Computed values

the reaction ScBr3* → ScBr2* + Br* on Al/Sc-terminated Al3Sc(111) precovered with 5.2 C2H5 per nm² (1.16 nm² cell) was studied in rev-vdW-DF2 (remark: the layer rearranges into a higher form than its reference, and a lower one may exist; getting through the layer probably has a higher barrier), where its r(Sc···Br) of the scissile bond in the transition structure equals 3.91 Å, its transition-state imaginary-mode wavenumber with immobile slab atoms, sign dropped equals 20 cm^-1, its Bader charge on the adsorbate in the transition state (net) equals -0.31 e and its ZPE(TS) − ZPE(reactant state) equals -0.01 eV.